Computed values

PBEsol run on tetragonal Ru3Ti2Zr (P4/mmm, no. 123) finished: DOS within ~0.2 eV of EF = 0.280 states/eV per atom, Hill-averaged shear modulus GH = 98.09 GPa, Young's modulus (Voigt–Reuss–Hill average) = 256.1 GPa, C11 = 401.6 GPa, C12 = 116.2 GPa, C13 = 136.1 GPa
PBEsol run on orthorhombic MoTa5 (Cmmm, no. 65) finished: bulk modulus K = 217 GPa
PET-MAD-S 1.6 (machine-learned potential) run on trigonal CdLiCsF6 (P312, no. 149) finished: C44 = 12.09 GPa, polycrystalline Poisson's ratio ν (Hill average) = 0.312, polycrystalline P-wave velocity = 3.195 km s⁻¹, aggregate shear-wave velocity VS = 1.669 km s⁻¹, Debye temperature ΘD from the average sound velocity = 211.2 K
BEEF-vdW run on tetragonal PdMoTa2 (P4/mmm, no. 123) finished: Debye temperature ΘD from the average sound velocity = 295.8 K
HSE06 run on orthorhombic Al3RhWTi (Amm2, no. 38) finished: theoretical band-gap energy = 0.00 eV
MACE-MPA-0 (machine-learned potential) run on MgTlO6I (P312) finished: Hill-averaged shear modulus GH = 45.17 GPa, Young's modulus (Voigt–Reuss–Hill average) = 118.7 GPa, C11 = 194.2 GPa, C12 = 81.56 GPa, C13 = 64.94 GPa, C33 = 154.1 GPa
PBE0 run on monoclinic AlGaInSb3 (Cc, no. 9) finished: theoretical band-gap energy = 1.52 eV
PET-OMAD-S (machine-learned potential) run on orthorhombic Hg2CdTe2Se (Cmc21, no. 36) finished: formation energy from the elements = -0.25 eV atom⁻¹
PBEsol run on monoclinic ZnCu2SiS4 (Pc, no. 7), uniaxially strained by +2% along [100] finished: theoretical lowest direct band-gap energy E_dir = 1.540 eV; vs measured: unstrained ZnCu2SiS4 (wurtz-stannite, Pmn21): smallest direct gap 3.39 eV (single crystal, E perpendicular to c, extrapolated to 0 K, piezoreflectance)
SevenNet-l3i5 (machine-learned potential) run on tetragonal GaZn2Nb (P4/mmm, no. 123) (remark: without LO-TO splitting) finished: ω_max(Γ) = 234 cm^-1
TPSS run on cubic ZrMnF6 (Fm-3m, no. 225), keeping the MnTiF6 lattice finished: maximum local spin moment = 4.579 μB
r2SCAN run on Zr3FeRh2 (P4/mmm) finished: total magnetic moment per atom = 0.20 Bohr magnetons per atom
PBEsol run on monoclinic PbAuAgO2 (C2/c, no. 15) (remark: doubtful) finished: static εr = 15.3
r2SCAN run on monoclinic Fe3YLa2Si6 (C2/m, no. 12) finished: mass density = 5.558 g/cm3, average nearest-neighbor distance ⟨dNN⟩ = 2.506 Å, lattice parameter along the a axis = 6.779 Å, lattice constant b = 11.73 Å, unit-cell edge length c = 5.741 Å, lattice angle β of the conventional cell = 113.1 deg
M06-SX run on MgTlF3 (Pm-3m), at 2 GPa finished: theoretical band-gap energy = 5.36 eV
OFR2 run on tetragonal ZnAu2Zr (P4/mmm, no. 123) finished: DOS within ~0.2 eV of EF = 0.588 states/eV per atom, mean Fermi speed = 6.209 10⁵ m/s